Calculated properties

According to PBEsol+DMFT, RhAsS (010) (Pmn2_1) (film 9.4 angstroms in thickness) has a largest screened d-shell local moment in the paramagnetic phase of 0.081 Bohr magnetons, a max. d-shell μ_inst of 1.200 Bohr magnetons and a ratio of the quasiparticle effective mass to the band mass of 1.078.

At the PBEsol+DMFT level, NiZrGeAs (100) (P4/nmm) (film 3.7 angstroms in thickness) shows a largest screened d-shell local moment in the paramagnetic phase of 0.040 Bohr magnetons, a max. d-shell μ_inst of 1.011 Bohr magnetons and a ratio of the quasiparticle effective mass to the band mass of 1.082.

According to PBEsol+DMFT, NbCo5 (F-43m) has a largest screened d-shell local moment in the paramagnetic phase of 1.255 Bohr magnetons and a max. d-shell μ_inst of 1.748 Bohr magnetons.

According to PBEsol+DMFT, the neutral point defect Hf_Cr in HfTi3CrC5 (R3m) (supercell size: 40 atoms) has a largest screened d-shell local moment in the paramagnetic phase of 0.488 Bohr magnetons and a max. d-shell μ_inst of 1.957 Bohr magnetons.

According to PBEsol+DMFT, the (001) surface of VCoAs (Pnma) (13.7 Å film) has a largest screened d-shell local moment in the paramagnetic phase of 1.348 Bohr magnetons, a max. d-shell μ_inst of 2.317 Bohr magnetons and a ratio of the quasiparticle effective mass to the band mass of 1.877.

According to PBEsol+DMFT, Cs3CoH6 (Fm-3m) has a largest screened d-shell local moment in the paramagnetic phase of 0.037 Bohr magnetons and a max. d-shell μ_inst of 1.192 Bohr magnetons.

At the PBEsol+DMFT level, a (100) film of FeIr2Pt (about 8 Å thick) shows a largest screened d-shell local moment in the paramagnetic phase of 2.692 Bohr magnetons and a max. d-shell μ_inst of 2.881 Bohr magnetons.

According to PBEsol+DMFT, Co2Al3Si (Fd-3m) has a largest screened d-shell local moment in the paramagnetic phase of 0.059 Bohr magnetons and a max. d-shell μ_inst of 1.311 Bohr magnetons.

According to PBEsol+DMFT, MnHfF6 (10-10) (R-3) (film 8.3 angstroms in thickness) has a largest screened d-shell local moment in the paramagnetic phase of 4.919 Bohr magnetons and a max. d-shell μ_inst of 4.927 Bohr magnetons.

At the PBEsol+DMFT level, AgCoF4 (010) (Cmmm) (film 14.5 angstroms in thickness) (remark: not the ground state) shows a largest screened d-shell local moment in the paramagnetic phase of 2.837 Bohr magnetons and a max. d-shell μ_inst of 2.866 Bohr magnetons.

According to PBEsol+DMFT, SrRu2BGe2 (P4/mmm) has a largest screened d-shell local moment in the paramagnetic phase of 0.069 Bohr magnetons and a max. d-shell μ_inst of 1.438 Bohr magnetons.

At the PBEsol+DMFT level, TiMn2Al (Fm-3m) shows a largest screened d-shell local moment in the paramagnetic phase of 1.418 Bohr magnetons, a max. d-shell μ_inst of 2.352 Bohr magnetons and a ratio of the quasiparticle effective mass to the band mass of 2.869.

At the PBEsol+DMFT level, a neutral Zn-on-Cu antisite (4-fold site) in Cu5ZnO8 (F-43m) (28-atom cell) shows a largest screened d-shell local moment in the paramagnetic phase of 1.649 Bohr magnetons and a max. d-shell μ_inst of 1.726 Bohr magnetons.

According to PBEsol+DMFT, Mn3Al2B2 (Cmmm) has a largest screened d-shell local moment in the paramagnetic phase of 1.691 Bohr magnetons and a max. d-shell μ_inst of 2.385 Bohr magnetons.

At the PBEsol+DMFT level, Co substituting for Li (site 1 of 3) in Li7TaO6 (R3) (1 in 14) shows a largest screened d-shell local moment in the paramagnetic phase of 1.939 Bohr magnetons and a max. d-shell μ_inst of 1.970 Bohr magnetons.

According to PBEsol+DMFT, the point defect Cr_V in Rb2VAs2 (Ibam) (1 in every 6 substituted) has a largest screened d-shell local moment in the paramagnetic phase of 2.896 Bohr magnetons and a max. d-shell μ_inst of 3.244 Bohr magnetons.

At the PBEsol+DMFT level, MnAlSi (I4mm) shows a largest screened d-shell local moment in the paramagnetic phase of 0.053 Bohr magnetons and a max. d-shell μ_inst of 1.735 Bohr magnetons.

At the PBEsol+DMFT level, VMnCoPt (P-1) shows a largest screened d-shell local moment in the paramagnetic phase of 2.707 Bohr magnetons and a max. d-shell μ_inst of 3.149 Bohr magnetons.

At the PBEsol+DMFT level, MnSb4Se7 (C2/m) (remark: not the ground state) shows a largest screened d-shell local moment in the paramagnetic phase of 4.795 Bohr magnetons and a max. d-shell μ_inst of 4.816 Bohr magnetons.

According to PBEsol+DMFT, Cd substituting for Fe in cubic BaFeO3 (Pm-3m) (1 in 7) has a largest screened d-shell local moment in the paramagnetic phase of 3.474 Bohr magnetons and a max. d-shell μ_inst of 3.665 Bohr magnetons.

At the PBEsol+DMFT level, RuCo2CuAl4 (100) (I4/mmm) (film 5.9 angstroms in thickness) shows a largest screened d-shell local moment in the paramagnetic phase of 0.496 Bohr magnetons, a max. d-shell μ_inst of 1.422 Bohr magnetons and a ratio of the quasiparticle effective mass to the band mass of 1.565.

According to PBEsol+DMFT, the neutral point defect Vac_Si (next to 3 Ge, 2 Si and 5 W) in W3MoGe2Si6 (C2/m) (supercell size: 36 atoms) has a largest screened d-shell local moment in the paramagnetic phase of 0.099 Bohr magnetons and a max. d-shell μ_inst of 1.684 Bohr magnetons.

At the PBEsol+DMFT level, the neutral point defect Va_S (next to 2 In, 1 Mg and 1 V) in Mg2VIn3S8 (R-3m) (supercell size: 28 atoms) shows a largest screened d-shell local moment in the paramagnetic phase of 2.943 Bohr magnetons and a max. d-shell μ_inst of 3.079 Bohr magnetons.

At the PBEsol+DMFT level, MnCuGa (11-20) (P-6m2) (film 6.1 angstroms in thickness) shows a largest screened d-shell local moment in the paramagnetic phase of 3.539 Bohr magnetons and a max. d-shell μ_inst of 3.680 Bohr magnetons.

At the PBEsol+DMFT level, MnAl (101) (P4/mmm) (film 12.8 angstroms in thickness) shows a largest screened d-shell local moment in the paramagnetic phase of 2.855 Bohr magnetons and a max. d-shell μ_inst of 3.173 Bohr magnetons.

According to PBEsol+DMFT, TiNb5C2As2 (Amm2) has a largest screened d-shell local moment in the paramagnetic phase of 0.080 Bohr magnetons, a max. d-shell μ_inst of 1.713 Bohr magnetons and a ratio of the quasiparticle effective mass to the band mass of 1.094.

According to PBEsol+DMFT, the point defect Ni_Cu in BaCuSn (P-6m2) (1 in every 8 substituted) has a largest screened d-shell local moment in the paramagnetic phase of 0.248 Bohr magnetons and a max. d-shell μ_inst of 0.965 Bohr magnetons.

According to PBEsol+DMFT, CoSn4 (Ccce) has a largest screened d-shell local moment in the paramagnetic phase of 0.186 Bohr magnetons, a max. d-shell μ_inst of 1.356 Bohr magnetons and a ratio of the quasiparticle effective mass to the band mass of 1.202.

At the PBEsol+DMFT level, Ti4IrAu (P4/mmm) shows a largest screened d-shell local moment in the paramagnetic phase of 0.098 Bohr magnetons, a max. d-shell μ_inst of 1.661 Bohr magnetons and a ratio of the quasiparticle effective mass to the band mass of 1.130.

At the PBEsol+DMFT level, Nb3S4 (P6_3/m) shows a largest screened d-shell local moment in the paramagnetic phase of 0.105 Bohr magnetons and a max. d-shell μ_inst of 1.657 Bohr magnetons.

At the PBEsol+DMFT level, MnPtAl (P63/mmc) shows a largest screened d-shell local moment in the paramagnetic phase of 3.475 Bohr magnetons and a max. d-shell μ_inst of 3.639 Bohr magnetons.

According to PBEsol+DMFT, the point defect N_O (site 1 of 2) in Nb4O5 (P4_2/nmc) (1 in every 20 substituted) has a largest screened d-shell local moment in the paramagnetic phase of 0.128 Bohr magnetons and a max. d-shell μ_inst of 1.581 Bohr magnetons.